Calculated properties

one Ir atom replacing an N atom in the topmost plane of the TiN(100) surface, Ir does not stay on-site when relaxed | BEEF-vdW on rescaled rev-vdW-DF2 geometries (remark: the same calculation in rev-vdW-DF2 missed its lab check on pure metals; run without spin, though it may be magnetic) | E_sub(Ir_N), references solid Ir and gaseous NH3 − 3/2 H2: 2.19 eV | energy of segregation from the corresponding site 4.3 Å deep to this site (negative if favorable): -4.56 eV
a-In-Zn-O (cation ratio In:Zn = 5:1), O atom (neighbours Zn at 1.86 Å (which has 3 O), In at 2.07 Å (5 O), In at 2.13 Å (5 O); 2.74 Å from the defect) at interstitial H (charge 0; as H on metal; nearest metals Zn at 1.8 Å, In at 2.2 Å, In at 2.8 Å, In at 3.0 Å and Zn at 3.1 Å) | LAK on r2SCAN geometries (remark: a learned potential made the glass; the structure isn't a minimum in HSE06; this form is never the stable one in HSE06) | ¹⁷O a_iso: -10.4 MHz | ¹⁷O hyperfine coupling Axx (smallest-magnitude principal value): -1.3 MHz | ¹⁷O HFC tensor principal value of intermediate magnitude: -1.9 MHz | principal value of A(¹⁷O) with the largest magnitude: -27.9 MHz
bare Al(111), surface Al atom (bonded to 8 Al, and to N of the adsorbate; level with the adsorbate-free surface's top heavy atom; one of 2 alike) beside the adsorbed product of the step N2H4 → NHNH2* + H* (N2H4 dissociates at a bond to H), coverage 0.91 per nm² | r2SCAN+rVV10 (remark: the product may have lower forms) | min. Al-Al bond distance: 2.73 Å | largest bond length d(Al–Al): 2.91 Å | interatomic distance of the Al-N bond (substrate to adsorbate): 2.03 Å
Al(MeCp) adsorbed on Al-terminated D023-ZrAl3(110) | optB88-vdW//rev-vdW-DF2 (remark: the same calculation in rev-vdW-DF2 missed its lab check on binding energies) | adsorption free energy in the harmonic approximation at 200 °C and 10 Pa: -0.51 eV | adsorption free energy in the harmonic approximation at 300 °C and 10 Pa: -0.25 eV | adsorption free energy in the harmonic approximation at 400 °C and 10 Pa: 0.01 eV
α-cristobalite SiO2(101) with 4.9 single silanols per nm², band of the O-H stretch of weakly hydrogen-bonded OH bonded to Si (2 modes per cell) at the reacting site before the step O-HfCl3* + HCOOH → O-HfCl2(O2CH)* + HCl (earlier: HfCl4 binds at O-H and loses Cl as HCl), 1.6 nm² cell | DFT (PBEsol) (remark: such values missed their lab check in r2SCAN+rVV10) | intensity-weighted band center in the harmonic approximation: 3598 cm-1
β-Si3N4 in P63/m, interstitial Ta, net spin 2 μB at charge +3 and 3 μB at charge +2 | HSE06 hybrid DFT | (2+/3+) charge transition level above the VBM: 0.68 eV | (2+/3+) charge transition level below the CBM: 5.09 eV
surface reaction HCHO_ads → HCO_ads + H_ads on Ir(111) with 7.8 × 10¹⁴ cm⁻² of preadsorbed Cl, 1.03 nm² surface supercell | harmonic transition-state theory on r2SCAN+rVV10//rev-vdW-DF2 (remark: the same calculation in rev-vdW-DF2 missed its lab check on clean surfaces' barriers; the layer rearranges into a higher form than its reference, and a lower one may exist; the search may have missed a lower arrangement of the layer) | 300 °C reverse rate constant per site at unit coverages, log10(k/s⁻¹): 6.9
4H-SiC in P63mc, C on Si's site next to vanadium (V, which isn't a vacancy) on Si's site, 4H polytype, charge +1, Cs symmetry, local vibrational mode: the 2nd highest of 6 found about its light atoms, mostly of atoms other than the defect's C, in a phonon gap | RPBE at r2SCAN's lattice (remark: its lab check passed, but had no case like this; the defect has a further local mode, which wasn't calculated) | harm. freq.: 718 cm-1
gas-phase ligand exchange Ta(N(CH3)2)5 + AlH(CH3)2 → TaH(N(CH3)2)4 + Al(N(CH3)2)(CH3)2 | PBE0-D3(BJ)//ωB97X-D3(BJ) (remark: not checked against measurements) | H(TS) − ΣH(isolated starting reactants) at 298 K for step 2 of 2 on the singlet path: -126.8 kJ mol⁻¹
fcc Cu Σ5(310)[001] symmetric tilt grain boundary with substitutional Ag, coverage of 1 Ag per 0.20 nm² of grain boundary, strained in tension perpendicular to the boundary at 0 K without Poisson contraction, 40-site bicrystal supercell with a smallest lateral dimension of 3.6 Å and boundaries separated by 12 Å | r2SCAN meta-GGA | mean lateral stress at maximum σn, tensile stresses positive: 11.1 GPa | boundary-plane shear stress at maximum normal stress: 0.0 GPa
amorphous mixed oxide of indium, gallium and zinc in the atomic proportions 1:4:1, O atom (bonded to 1 In and 2 Ga; 3.69 Å from the defect) at interstitial H (charge -1; as H on metal; nearest metals Ga at 1.8 Å, In at 1.9 Å, Ga at 2.2 Å, Ga at 3.2 Å and Ga at 3.3 Å) | LAK on r2SCAN geometries (remark: such values missed their lab check; a learned potential made the glass; usually not the lowest form at this charge; includes a lasting rearrangement of the glass) | nuclear quadrupole coupling constant C_Q of ¹⁷O: 3.63 MHz
cubic Y2O3, Al_Y–N_O center, charge 0, spin 1/2, on the Y site with 6 O at a mean 2.28 Å, about C1 symmetry, nucleus: O with 4 Y at 2.22 to 2.31 Å, 4.69 Å from the atom with the most spin | DD-PBE0 on HSE06 geometries (remark: the sign means little, as η is near 1) | CQ(¹⁷O): 0.86 MHz
thermal ALD of MoSi2 on Si-terminated hexagonal MoSi2(10-11) from MoCl4, then Si2H6, doses: 10 Pa for 2 s then 100 Pa for 10 s, with 5 s purges | a mean-field microkinetic model on optB88-vdW//rev-vdW-DF2 (worse than guessing on published processes) (remark: this model missed its lab check; some by-products' volatility is assumed; saturation is unsure, as dense layers rebuild the surface; no growth of MoSi2; that may be false, as this functional puts deposition too far uphill; not yet steady) | net GPC (Mo, 100 °C): 0.00 atoms/nm² | net GPC (Si, 100 °C): 0.028 atoms/nm²
reaction Si3H8* → SiH3SiH2SiH2* + H* on Si-terminated MnP-type RhSi(011) (axes b < a < c) precovered with 4.4 PF3 per nm², 1.58 nm² surface supercell | harmonic transition-state theory on optB88-vdW//rev-vdW-DF2 (remark: the same calculation in rev-vdW-DF2 missed its lab check on clean surfaces' barriers; it may split as it lands; the saddle has no imaginary mode on a rigid slab) | log10(kf/s⁻¹) at 200 °C: 9.3 | log10(kf/s⁻¹) at 300 °C: 9.6 | log10(kf/s⁻¹) at 400 °C: 9.7
uncovered (111) face of rhodium, surface Rh atom (bonded to 9 Rh, and to Cl of the adsorbate; level with the adsorbate-free surface's top heavy atom; one of 6 alike) beside intact adsorbed MoOCl4, areal coverage of 1.01 per square nanometer | r2SCAN on r2SCAN+rVV10 geometries (remark: at best metastable, as a reacted form is lower) | net Bader charge of the rhodium atom in the ground state: 0.07 e | atoms-in-molecules (AIM) charge on Rh with the core vacancy present and its charge counted: -0.06 e | max–min spread in initial-state Rh 3d5/2 chemical shifts among like atoms: 0.20 eV
hexagonal BN, B_N–Si_B center, at the measured lattice, charge 0, spin 1/2, about Cs symmetry, nucleus: Si with 2 N at 1.66 Å and 1 B at 1.76 Å, part of the defect, 1.76 Å from the atom with the most spin | r2SCAN on HSE06 geometries (remark: the isotropic part lacks core polarization) | ²⁹Si isotropic hf coupling (Axx + Ayy + Azz)/3: -23.4 MHz | b(²⁹Si) (A∥ = a + 2b): -19.4 MHz
wurtzite GaN in P63mc, P on N's site next to a vacancy of N, net spin 0 μB at charge +1 and 1 μB at charge 0, in a metastable form at charge +1 | r2SCAN meta-GGA (remark: such values missed their lab check) | emission FWHM at 0 K for hole capture in charge state 0: 0.38 eV
CHCHCHCHCH adsorbate on Ni2Al3(10-11), Al-terminated | rev-vdW-DF2 (remark: this method missed its lab check) | formation energy relative to CH4(g) and H2(g): 4.51 eV
amorphous InGaZnO4 with 6.9 OH per nm², band of the rock of CH3 bonded to Si (the higher in wavenumber of 2 such; 2 modes per cell) at the reacting site after the step O-H* + O-SiMe2(NMe2)* → (O)2SiMe2* + HNMe2 (earlier: SiMe2(NMe2)2 binds at O-H and loses NMe2 as HNMe2), 1.2 nm² cell | rev-vdW-DF2 (remark: such values missed their lab check in r2SCAN+rVV10; one small patch, and a learned potential made the glass; the product may have lower forms) | intensity-weighted band center in the harmonic approximation: 814 cm-1
the aqueous cleavage of the Si-N bond of Si(SiH3)2(NH2)-NHSiH3 (a cluster model of silicon-rich nitride) by HF2⁻, 3 further explicit waters, etchant at 1 mol/L, associative path | LC-ωPBE-D3(BJ)/SMD//B3LYP-D4 (remark: this method missed its lab check; probably overstates the barrier, as another protonated group would leave first; ωB97M-V's Si-N barriers are far below those from measured etch rates) | effective activation Gibbs energy at 25 °C (maximum rise above the lowest preceding minimum, reactants included): 59.2 kJ mol⁻¹ | log10 of the Eyring rate constant per bond (s⁻¹) at 25 °C and 1 M etchant: 2.4
gas-phase dissociative ionization e⁻ + Ge(dmae)2 → Ge(dmae) + dmae⁺ (rearranged) + 2 e⁻, dmae: 2-dimethylaminoethoxo | r2SCAN-D4//ωB97X-D3(BJ) (remark: not checked against measurements) | Eth (thermochemical, 0 K): 8.80 eV
hydroxyl-terminated α-Al2O3(0001) at a bridging OH coverage of 15.3 nm⁻², N atom (bonded to C and Ta; accepting an H bond from O) of intact adsorbed Ta(NtBu)(NMe2)3, areal coverage of 0.73 per square nanometer | HSE06 ΔSCF on r2SCAN+rVV10 geometries (remark: its lab check passed, but had no case like this) | N 1s core-level binding energy (CLBE, from the surface's pre-adsorption vacuum level, aligned to one measured peak): 400.82 eV
SiO2/GaN(1-100), N atom (bonded to 4 Ga at 1.88 to 2.01 Å; 3.3 Å from the defect's centre; 3.4 Å into the GaN from the interface) at an N vacancy (charge +3; 4.4 Å into the GaN from the interface) in a stack | HSE06 ΔSCF (remark: atoms' shifts narrowly missed their lab check; one small model of the interface) | N 1s core-level shift (CLS) from the mean binding energy inside the GaN in the absence of the defect: 1.62 eV
bare rutile SnO2(110), ordered monolayer of the carboxylic acid C13H23F3O2 (R-COOH → RCOO* + H*, R = 12,12,12-trifluorododecyl, H* on a surface anion), packing density 2.33 molecules/nm², 1 per supercell | optB88-vdW on rev-vdW-DF2 geometries (remark: this kind of calculation missed its lab check; sensitive to the slab's thickness; such changes were mostly too negative) | work function change upon coating (vacuum level shift, no band bending): -1.06 eV
the gas-phase protolysis Hf(CH3O)3(NH2) + NH3 → Hf(CH3O)2(NH2)2 + CH3OH | ωB97M-V//ωB97X-D3(BJ) (remark: this method missed its lab check on transition metals' reaction enthalpies) | enthalpy change of the reaction at 298 K: 71.5 kJ mol⁻¹ | reaction Gibbs energy ΔrG at 100 °C and 1 bar: 66.8 kJ mol⁻¹ | reaction Gibbs energy ΔrG at 200 °C and 1 bar: 64.2 kJ mol⁻¹ | reaction Gibbs energy ΔrG at 300 °C and 1 bar: 61.2 kJ mol⁻¹ | reaction Gibbs energy ΔrG at 400 °C and 1 bar: 58.0 kJ mol⁻¹
bare β-Ga2O3(010), surface Ga atom (bonded to 3 O, and to Cl of the adsorbate; 0.1 Å above the adsorbate-free surface's top heavy atom; Ga-O 1.82 to 1.91 Å, Ga-adsorbate Cl 2.22 Å) beside reacted HfCl4 (split into Cl3Hf (on Ga and O) and Cl (on Ga)), coverage 0.73 per nm² | HSE06 ΔSCF on r2SCAN+rVV10 geometries (remark: its lab check passed, but had no case like this; the surface is metastable, as it has a lower form; other products may be lower) | Ga 2p3/2 core-level shift with respect to the substrate line: 0.69 eV
the gas-phase protolysis Nb(CH3)3Cl2 + N2H4 → Nb(NH2NH)(CH3)2Cl2 + CH4 | ωB97X-D3(BJ) | Nb–N internuclear separation for the new bond in the first-listed product: 1.94 Å | MBO of the newly formed Nb–N bond in product 1: 1.39 | Nb Hirshfeld charge (first product): 0.74 e | new H–C bond length in the second product: 1.10 Å | Mayer bond order of the second product's new hydrogen–carbon bond: 1.00
adsorbed AlH(CH3)2 on dmap-precovered (2.4 nm⁻²) Al/Ni-terminated NiAl(110), 1.64 nm² cell, dmap: 1-dimethylamino-2-propoxide | rev-vdW-DF2 (remark: the layer rearranges into a higher form than its reference, and a lower one may exist; an adsorbed state may be short-lived; the layer has a lower arrangement that the search missed) | d(Al_ads–Ni_surf), shortest: 2.77 Å | nearest-neighbor distance from adsorbate Al to surface Al: 3.13 Å | d(H_ads–Ni_surf), shortest: 1.55 Å | longest intra-adsorbate Al-C bond length: 2.02 Å | length of the Al–H bond in the adsorbed state: 1.80 Å
gaseous SiH3(StBu), name: (tert-butanethiolato)silane | G0W0@ωB97X-D3(BJ)//ωB97X-D3(BJ) | electron binding energy of occupied level 7, numbered downward from the highest with degenerate levels taken together: 13.4 eV | electron binding energy of occupied level 8, numbered downward from the highest with degenerate levels taken together: 14.2 eV | electron binding energy of occupied level 9, numbered downward from the highest with degenerate levels taken together: 15.5 eV | electron binding energy of occupied level 10, numbered downward from the highest with degenerate levels taken together: 15.7 eV | electron binding energy of occupied level 11, numbered downward from the highest with degenerate levels taken together: 17.2 eV | electron binding energy of occupied level 12, numbered downward from the highest with degenerate levels taken together: 18.6 eV
solid Mn(C11H25NPTe)2 (C11H25NPTe has SMILES CC(C)[N-]P(=[Te])(C(C)(C)C)C(C)(C)C), molecular crystal, SG P21/c, 4 f.u./primitive cell | rev-vdW-DF2 (remark: this method missed its lab check on differences between like compounds; the crystal's bond lengths may be wrong, to judge by measurements; this functional's sublimation energies depend on the pseudopotentials) | electronic energy change on sublimation (no vibrational terms): 153.4 kJ mol⁻¹ | ΔH_sub(298 K) estimated as ΔE_static − 2RT: 148.4 kJ mol⁻¹ | energy required to separate the crystal into isolated molecules frozen at their crystal geometry: 160.6 kJ mol⁻¹ | molecular relaxation energy (gas-phase minimum minus isolated molecule at its crystal geometry): -7.2 kJ mol⁻¹
C1 N4 Si2 in Aea2, point defect Nb_C | DD-RSH-CAM | dNN(Nb–N) at q = -3: 1.81 Å | Nb dopant offset from the lattice site at q = -3: 1.25 Å | dNN(Nb–N) at q = -5: 1.84 Å | Nb dopant offset from the lattice site at q = -5: 1.50 Å
second transition state (TS2) of H3O⁺-assisted hydrolytic cleavage of the Si–N bond in the Si3N4 cluster model SiF3–NHSiH3 in water, 4 further explicit waters, etchant at 1 mol/L, associative path; at this point: 2 H transfers | ωB97M-V/SMD//B3LYP-D4 | Wiberg bond index (WBI) for the Si-N bond to the departing group: 0.63 | intrinsic atomic orbital (IAO) charge on the Si center: 2.01 e | charge of the departing N atom in the intrinsic atomic orbital basis: -1.09 e